Within r2SCAN+rVV10, 6-layer WS₂ stacked as AbA BcB CaC AbA CaC AbA (anion sites upper case, cation sites lower case) (sites lettered from the bottom, anions in capitals) is found to have a lattice constant (fixed at the lone layer's) of 3.173 Å, an electrostatic potential step (vacuum above minus below) of -162.9 mV and an out-of-plane 2D polarization (positive upward) of -1.442 pC/m.
An O atom (bonded to 3 Ga; 3.48 Å from the defect) at interstitial H (charge -1; as H on metal; nearest metals Ga at 1.6 Å, Zn at 1.8 Å, Ga at 2.8 Å, Ga at 2.9 Å and Ga at 3.0 Å) in amorphous mixed oxide of indium, gallium and zinc in the atomic proportions 1:4:1 was studied in LAK on r2SCAN geometries (remark: such values missed their lab check; a learned potential made the glass; usually not the lowest form at this charge), where its quadrupole coupling C_Q of ¹⁷O equals 5.87 MHz.
Within PBEsol on HSE06 geometries, a Br substitutional on O (Br(O)) in monoclinic HfO₂ (charge 0, spin 1/2, on the O site with 3 Hf at a mean 2.08 Å, about C1 symmetry, nucleus: Hf with 7 O at 2.05 to 2.26 Å, 5.48 Å from the atom with the most spin) (remark: hardly checked against measurements for such a metal; the orbital term is left out, and may be large; the isotropic part lacks core polarization) is found to have an isotropic ¹⁷⁷Hf hyperfine coupling a of 14.3 MHz and an axial ¹⁷⁷Hf hyperfine coupling b (A∥ = a + 2b) of -0.35 MHz.
Within PBEsol ΔSCF on r2SCAN geometries, a Mg substitutional on Ga complexed with a H interstitial (Mg(Ga)–Hᵢ) in gallium arsenide GaAs (charge 0, atom: As with 3 Ga at 2.42 to 2.43 Å and 1 Mg at 2.48 Å, 2.5 Å from the defect) (remark: such values missed their lab check; one k-point can split like atoms by about 0.3 eV) is found to have a core-level As 3d binding-energy shift (relative to the perfect crystal) of -0.36 eV.
An O atom (bonded to 1 Al at 1.78 Å and 2 Ga at 1.87 to 2.08 Å; 2.1 Å from the defect's centre; 0.4 Å into the amorphous Al2O3 from the interface) at a Ga dangling bond (backed by two As and one O) (charge -1; 0.1 Å into the GaAs from the interface) in a stack of Al₂O₃ film on the Ga-terminated GaAs(001) substrate was studied in PBEsol ΔSCF on HSE06 geometries (remark: atoms' shifts narrowly missed their lab check; one small model of the interface), where its core-level O 1s binding-energy shift (relative to the same atom without the defect) equals -0.94 eV, its initial-state part of the O 1s shift (relative to the same atom without the defect) equals -0.77 eV and its final-state (screening) part of the O 1s shift (relative to the same atom without the defect) equals -0.17 eV.
Within RPBE//rev-vdW-DF2, the reaction WO(C2H5)F3* → WO(C2H4)F3* + H* on W(110) (remark: this method puts whole depositions too far uphill) is found to have a reaction energy (each species adsorbed separately) of -0.76 eV.
Within r2SCAN, a free-standing (111) nanofilm (thickness 1.24 nm) of Cu (space group Fm-3m) (6 atomic layers, with 9 Cl atoms/nm² adsorbed in an ordered layer on the top face) (remark: this method missed its lab check on elements' work functions) is found to have a work function (mean of the top and bottom faces) of 5.06 eV.
The reaction C2H5* → H* + C2H4(g) (β-hydride elimination; the group's β H atom goes to a surface Sb atom that is bonded to its site) at two bonded surface atoms (Al-C2H5 and bare Sb) on otherwise clean AlSb(110) (1.61 nm² cell) was studied in r2SCAN+rVV10, where its zero-point correction to the activation barrier equals -0.21 eV and its zero-point correction to the reaction energy (to the separated products) equals -0.19 eV.